Formula; Space group; Case; Method; Remark; Specific surface energy [J/m²]
Na5HCl4; I4/mmm; (100) surface, 5.9 Å film; PBEsol; -; 0.36
Rb2MgHF3; Immm; (100) surface, 10.1 Å film; r2SCAN+rVV10; -; 0.50
HgZn3STe3(11-20) surface; P3m1; 4.2 Å film; BEEF-vdW; doubtful: it includes the strain energy of another functional's geometry; 0.11
NiVO4(001) surface; C2/m; 12.0 Å film; r2SCAN; -; 0.45
Zr8NO2(10-10) surface; P-3m1; 11.7 Å film; PBEsol; -; 1.60
RbCrSe2(11-20) surface; R-3m; 5.7 Å film; mBEEF; doubtful: it includes the strain energy of another functional's geometry; 0.43
TiPd7Cu4(10-10) surface; P-3m1; 3.7 Å film; LDA; doubtful: it includes the strain energy of another functional's geometry; 2.29
Ni2AuCuSn4(10-10) surface; P-3m1; 10.5 Å film; HSE06; doubtful: it includes the strain energy of another functional's geometry; 1.03